LC-ωPBE-D3(BJ)/SMD//B3LYP-D4 run on oxidation of the Ge-Ge bond of cluster-model SiGe, GeH(GeH3)(SiH3)-GeH3, by peracetic acid (PAA) in water, etchant conc. 1 M, single-step oxidation, 3 added explicit H₂O (remark: this method missed its lab check) finished: ΔG‡ relative to separated reactants for 2 Ge-O bonds forming, Ge-Ge bond breaking, O-O bond breaking and H transfer, 25 °C = 176.5 kJ/mol
PBEsol ΔSCF on r2SCAN+rVV10 geometries run on clean (111) facet of bixbyite-structured In2O3, F atom (bonded to 3 In of the surface) of reacted F2 (split into 2 × F (on In)), adsorbed at a surface density of 0.56 × 10¹⁴ per cm² (remark: not checked against measurements; other products may be lower) finished: ΔBE(F 1s) vs. F bonded to F in F2(g) = -6.45 eV
HISS run on wurtzite AlN (P63mc, #186), Mg(Al)-H(i), total spin moment of 1 μB in the +1 charge state and 0 μB in the 0 charge state (remark: such values missed their lab check) finished: reorganization energy in charge state +1, from the optimized geometry of charge state 0 = 0.82 eV, Huang–Rhys factor on the q = +1 potential energy surface, starting from the q = 0 structure = 14, effective phonon energy at charge +1, +1/0 configuration coordinate = 52 meV, reorganization energy in charge state 0, from the optimized geometry of charge state +1 = 1.05 eV, Huang–Rhys factor on the q = 0 potential energy surface, starting from the q = +1 structure = 15, effective phonon energy at charge 0, +1/0 configuration coordinate = 64 meV
r2SCAN with semicore states run on amorphous In-Ga-Zn-O (In:Ga:Zn = 2:3:1), O atom (bonded to 3 Ga at 1.84 to 1.98 Å), defect-free, melt-quenched sample 5 (remark: such values missed their lab check; a learned potential made the glass) finished: C_Q (e²qQ/h) of ¹⁷O = 5.92 MHz
r2SCAN on r2SCAN+rVV10 geometries run on clean monoclinic HfO2(001) slab, intact adsorbed SF6, adsorbed at a surface density of 0.95 × 10¹⁴ per cm² (remark: the surface is metastable, as it has a lower form) finished: vacuum level with the adsorbate relative to that of the adsorbate-free surface = -0.59 eV
PBEsol run on Cu (Fm-3m, #225), Zn randomly substituted for Cu, N_defects/N_sites = 25.0/100 finished: atomic RMSD from ideal lattice sites = 0.04 Å, largest principal strain against the equal-volume perfect lattice in any cell, good to 2 points = 0.5 %
LDA run on bilayer of PtSSe (Se-Pt-S from the bottom) on H-MoTe2 sliding from AbA BaC to AbA CbA stacking, registry given bottom first, anions in caps, strained to a shared lattice constant a (remark: not checked against measurements; the LDA lacks long-range dispersion) finished: interlayer E_bind for AbA BaC stacking = 13.75 meV Å⁻²
PBEsol ΔSCF on r2SCAN+rVV10 geometries run on bare In0.5Ga0.5As(110) surface, F atom (bonded to Ga of the surface) of reacted SF6 (split into F3S (with no bond to the surface), F (on In), F (on As) and F (on Ga)), adsorbed at a surface density of 0.69 × 10¹⁴ per cm² (remark: not checked against measurements; the alloy is an ordered stand-in; other products may be lower) finished: E_B(F 1s) − E_B(F 1s, F bonded to S in SF6 gas) = -5.80 eV
r2SCAN ΔSCF on HSE06+D3(BJ) geometries run on amorphous HfO2 on monolayer WSe2, O atom (bonded to 1 H at 0.97 Å and 2 Hf at 2.11 to 2.16 Å; bonded to the added H; 0.8 Å into the amorphous HfO2 from the interface) at a Se vacancy with added 2 H (charge +2; 1.3 Å into the monolayer WSe2 from the interface) in a stack (remark: atoms' shifts narrowly missed their lab check; one small model of the interface) finished: E_B − ⟨E_B⟩ for O 1s (average taken inside the amorphous HfO2 without the defect) = 1.76 eV
r2SCAN on r2SCAN+rVV10 geometries run on hydroxylated anatase TiO2(001) at a terminal OH coverage of 4.7 nm⁻², surface O atom (bonded to H, and to C of the adsorbate; accepting an H bond from O, donating an H bond to O; 1.4 Å above the adsorbate-free surface's top heavy atom) beside reacted butanal (turned into C4H9O2 (with OH from the slab, on Ti)), adsorbed at a surface density of 0.78 × 10¹⁴ per cm² (remark: the real surface's full reconstruction is left out; other products may be lower) finished: ground-state QTAIM charge of O = -1.21 e, final-state Bader charge of O, including the core-hole charge = -0.74 e
optB86b-vdW on r2SCAN geometries run on Ti3SiC2 (P63/mmc, #194), vanadium interstitial migration (remark: not checked against measurements) finished: migration energy in the (001) plane = 0.87 eV, highest saddle-point energy along the V diffusion path relative to bulk V = 2.99 eV
PBEsol on r2SCAN geometries run on interstitial Ni in amorphous Zn2SiO4, ensemble mean over amorphous models, lowest-energy site in each (remark: not checked against measurements; a learned potential made the glass) finished: triple donor level (3+/2+) above E_v = 0.36 eV, double donor level (2+/+) above E_v = 1.39 eV
r2SCAN on r2SCAN+rVV10 geometries run on α-quartz-type SiO2(10-10) with a vicinal silanol density of 7.6 per nm², adsorbed product of the step O-H* + AlMe3 → O-AlMe2* + CH4, adsorbed at a surface density of 0.76 × 10¹⁴ per cm² (remark: the product may have lower forms) finished: vacuum level with the adsorbate relative to that of the adsorbate-free surface = 0.15 eV
HSE06 ΔSCF run on unstrained Si0.75Ge0.25(001) with an overlayer of SiO2, O atom (bonded to 2 Si at 1.60 to 1.63 Å with an angle of 133°; 3.3 Å from the defect's centre; 1.3 Å into the amorphous SiO2 from the interface) at a Ge dangling bond (backed by three Si) (charge 0; spin moment 1 μB; 0.6 Å into the Si0.75Ge0.25 from the interface) in a stack (remark: atoms' shifts narrowly missed their lab check; one small model of the interface; the alloy is an ordered stand-in; the mean of any spin-split line) finished: ΔBE (O 1s, same atom, with defect minus without) = -0.04 eV
r2SCAN+rVV10 run on pristine monoclinic WO3(001) slab after swapping 0.9 O atoms per nm² for 2 Br atoms each, 1.08 nm² slab cell finished: average Bader charge, before surface modification, on surface W atoms that receive 1 added Br = 3.12 e, mean Bader charge of surface W bonded to 1 added Br, after modification = 3.04 e, average initial length of the W–O back bonds left unbroken by the modification, for surface W atoms that bond to 1 added Br = 1.929 Å, ⟨d(W–O)⟩ of the intact back bonds after modification for surface W bonded to 1 of the added Br atoms = 1.906 Å
HSE06 ΔSCF on r2SCAN+rVV10 geometries run on SnO2(110) (rutile), hydroxylated, with 4.7 terminal OH/nm² and 4.7 bridging OH/nm², surface O atom (bonded to 2 Sn; accepting an H bond from N, accepting an H bond from O; 0.7 Å below the adsorbate-free surface's top heavy atom) beside the adsorbed product of the step (O)2Sn(NMe2)2* + H2O → (O)2Sn(NMe2)(OH)* + HNMe2 (earlier: Sn(NMe2)4 binds at O-H and loses NMe2 as HNMe2, then the grafted group loses NMe2 as HNMe2 to another O-H), adsorbed at a surface density of 0.78 × 10¹⁴ per cm² (remark: its lab check passed, but had no case like this; one NMe2 had taken a further hydrogen beforehand, which the equation doesn't show; the product may have lower forms) finished: O 1s core ionization energy (relative to the vacuum level of the surface with no adsorbate, calibrated using one experimental peak) = 535.49 eV, O 1s CLS relative to the substrate component = -0.55 eV
r2SCAN+rVV10 run on H/Si(111) surface, H-covered everywhere but the reaction site, reaction I* + H* → HI(g) (recombinative desorption) at two neighbouring top atoms (Ge-I and Ge-H), in-plane supercell area 1.15 nm² finished: zero-point vibrational energy (ZPVE) correction to the reaction energy for forming the separated products = -0.08 eV
r2SCAN with semicore states run on amorphous Ga-Zn oxide (Ga:Zn = 2:1), O atom (bonded to 3 Ga and 1 Zn at 1.88 to 2.20 Å), defect-free, quenched sample 5 (remark: such values missed their lab check; a learned potential made the glass) finished: C_Q (e²qQ/h) of ¹⁷O = 3.47 MHz
RPBE//rev-vdW-DF2 run on BH2I adsorbed on Mo(111) (remark: the same calculation in rev-vdW-DF2 missed its lab check; some starts fell apart, so it may be short-lived) finished: surface binding energy of the adsorbate, E_b (negative if bound) = -0.13 eV, formation energy (gas-phase references: BH3, HI, H2) = -0.80 eV
HSE06 run on SiO2 on relaxed Si0.25Ge0.75(001), O atom (bonded to 2 Si at 1.61 to 1.63 Å with an angle of 136°; 3.4 Å from the defect's centre; 1.6 Å into the amorphous SiO2 from the interface) at a Ge dangling bond (backed by two Ge and one Si) (charge 0; spin moment 1 μB; 0.5 Å into the Si0.25Ge0.75 from the interface) in a stack (remark: one small model of the interface; the alloy is an ordered stand-in) finished: ground-state intrinsic atomic orbital (IAO) charge on the oxygen atom = -0.91 e
harmonic transition-state theory on optB88-vdW//rev-vdW-DF2 run on reaction Al(acac)(CH3)* → Al(acac)* + CH3* on Al-terminated NiAl(100), acac: acetylacetonate (remark: the same calculation in rev-vdW-DF2 missed its lab check on barriers) finished: decadic logarithm of the forward rate coefficient in s⁻¹ at 200 °C = -1.6, decadic logarithm of the forward rate coefficient in s⁻¹ at 300 °C = 0.9, decadic logarithm of the forward rate coefficient in s⁻¹ at 400 °C = 2.8, 300 °C reverse rate constant per site at unit coverages, log10(k/s⁻¹) = 5.7
r2SCAN run on an N vacancy with added H and F near the interface of Al2O3 on GaN(0001), 1.5 Å into the GaN from interface 1, the Ga face, (0001), of GaN against Al2O3 (remark: one site in one model; its depth differs with its charge; this method missed its lab check) finished: O–H bond length in charge state +3 = 0.972 Å, oxygen–hydrogen harmonic stretching wavenumber, charge state +3 = 3657 cm⁻¹, anharmonic O–H stretch-mode frequency at charge state +3 = 3481 cm⁻¹, O-D stretch frequency in the harmonic approximation, charge state +3 = 2662 cm⁻¹, anharmonic O-D stretching frequency, charge state +3 = 2568 cm⁻¹
optB86b-vdW on r2SCAN geometries run on RuAl (Pm-3m, #221), vacancy-assisted Be migration, on the Al sublattice, in a pair with one Al vacancy (remark: the same calculation in r2SCAN missed its lab check; an upper bound; the vacancy wasn't relaxed in its final electronic state) finished: activation energy of diffusion at a fixed vacancy concentration = 2.84 eV
DD-PBE0 run on amorphous gallium zinc oxide (1:2 Ga:Zn) with one O replaced by F, E_F = E_C, relative to ½F2 and ½O2, O site with Zn neighbors at 1.95, 1.97, 2.00 and 2.02 Å in the pristine host (remark: a learned potential made the glass; not checked against measurements; one site in one model; includes a lasting rearrangement of the glass) finished: formation energy in charge state +1 = -0.80 eV